First-principles data

Within RPBE, the Σ61 (954)[-111] symmetric tilt grain boundary in bcc Ta (remark: not checked against measurements; may depend on the cell's size) is found to have a work of separation of 4.25 J/m².
the Σ7 (111) twist grain boundary in diamond-cubic Si was studied in DFT-HSE06 (remark: not checked against measurements; the cut leaves faces that lie above the crystal's plain ones; may depend on the cell's size), where its work of separation equals 2.81 J/m².
Within DFT-PBEsol, the Σ73 (11 -3 4)[11-2] symmetric tilt grain boundary in bcc W (remark: not checked against measurements) is found to have a work of separation of 5.48 J/m².
CsCl-type IrAl with a Σ13 (510)[001] symmetric tilt grain boundary was studied in DFT-PBEsol (remark: not checked against measurements; the work of separation may be too high; may not be converged), where its work of separation equals 4.16 J/m².
Within RPBE, [1$\bar{2}$10]-tilt (10$\bar{1}$2) symmetric grain boundary in hexagonal close-packed ruthenium (remark: not checked against measurements) is found to have a work of separation of 4.80 J/m².
Within RPBE, the symmetric tilt grain boundary on the (201) plane about the [010] axis in MoSi$_2$ (C11b structure) (remark: not checked against measurements) is found to have a work of separation of 2.88 J/m².
the ($\bar{2}$11) TB in monoclinic ZrO$_2$ was studied in DFT-PBEsol (remark: not checked against measurements; a lower structure may exist), where its work of separation equals 1.36 J/m².
Within DFT-r2SCAN, the Σ15 (5-12)[11-2] symmetric tilt grain boundary in rock-salt MgO (remark: not checked against measurements) is found to have a work of separation of 1.76 J/m².
Sigma-3 (22$\bar{1}$)/(001)[1$\bar{1}$0] asymmetric tilt grain boundary in face-centered cubic Al was studied in DFT-r2SCAN (remark: not checked against measurements), where its work of separation equals 1.67 J/m².
Within DFT-r2SCAN, the D513 Ni2Al3(11-20) / 7.4 Cl atoms per nm² / D513 Ni2Al3(11-20) junction (layers listed bottom to top, close-packed directions aligned) (remark: this method missed its lab check; an idealized interface; a lower structure may exist) is found to have a work of separation (at the weakest cut) of 0.84 J/m².
the Si-terminated fluorite CoSi2(111) / 11.4 F atoms per nm² / Si-terminated fluorite CoSi2(111) junction (listed from the bottom up, close-packed rows parallel, the two leads aligned) was studied in RPBE (remark: the same calculation in r2SCAN missed its lab check; an idealized interface; a small or negative work is unsure; a lower structure may exist), where its work of separation (at the weakest cut) equals 0.02 J/m².
Within RPBE, the Σ83 (735)[11-2] symmetric tilt grain boundary in rock-salt TiC (remark: not checked against measurements) is found to have a work of separation of 3.03 J/m².
Within DFT-r2SCAN, the bcc Fe Σ13(510)[001] symmetric tilt GB (remark: not checked against measurements; r2SCAN probably overstates its magnetism) is found to have a work of separation of 3.61 J/m².
the Σ3 (552)/(112)[1-10] asymmetric tilt grain boundary in CsCl-type NiAl was studied in DFT-PBEsol (remark: not checked against measurements; a lower structure may exist; the cut leaves faces that lie above the crystal's plain ones), where its work of separation equals 3.88 J/m².
the rock-salt ZrN Σ3 (55$\bar{1}$)/(117)[1$\bar{1}$0] asymmetric tilt grain boundary was studied in DFT-r2SCAN (remark: not checked against measurements; a lower structure may exist; the cut leaves faces that lie above the crystal's plain ones), where its work of separation equals 3.55 J/m².
the Σ75 (7-51)[11-2] symmetric tilt grain boundary in fcc Rh was studied in DFT-r2SCAN (remark: not checked against measurements), where its work of separation equals 4.09 J/m².
Within DFT-r2SCAN, the bcc Mo(110) / 3.6 N atoms per nm² / bcc Mo(110) junction (listed from the bottom up, close-packed rows parallel) (remark: this method missed its lab check; an idealized interface) is found to have a work of separation (at the weakest cut) of 4.88 J/m².
Within DFT-r2SCAN, the bcc Mo(110) / 15.5 O atoms per nm² / hcp Ru(0001) junction (bottom-up sequence, lattice matching 14:15 (surface cells), largest strain 1.4%, in-plane rotation of close-packed rows 11° per successive crystal) (remark: this method missed its lab check; an idealized interface; a lower structure may exist) is found to have a work of separation (at the weakest cut) of 1.76 J/m².
the coincidence interface of NiAl(110) with N-terminated wurtzite AlN(000-1) (lattices matched 8:11 by surface cells, in-plane rotation 12.4°, AlN lattice strained to fit by 3.7% and -2.7%) was studied in RPBE (remark: the same calculation in r2SCAN missed its lab check; an idealized interface; the partner is strained, as a thick film wouldn't be; a lower structure may exist), where its work of separation (each face keeping its interfacial atoms) equals 3.23 J/m².
Within DFT-r2SCAN, the Σ13 (111) twist grain boundary in fcc Cu (remark: not checked against measurements) is found to have a work of separation of 2.73 J/m².
the RhAl(110)/N/RhAl(110) sandwich (CsCl-type RhAl, 8 N atoms per nm²) (layers listed bottom to top, close-packed directions aligned) was studied in DFT-r2SCAN (remark: this method missed its lab check; an idealized interface), where its work of separation (at the weakest cut) equals 2.52 J/m².
the ($\bar{3}$11) TB in monoclinic HfO$_2$ was studied in DFT-PBEsol (remark: not checked against measurements), where its work of separation equals 2.16 J/m².
the rock-salt TiN Σ3 (110)/(114)[1$\bar{1}$0] asymmetric tilt grain boundary was studied in DFT-r2SCAN (remark: not checked against measurements), where its work of separation equals 3.54 J/m².
Within DFT-PBEsol, the (30-31) twin boundary in WC-type TaN (remark: not checked against measurements; the cut leaves faces that lie above the crystal's plain ones) is found to have a work of separation of 4.12 J/m².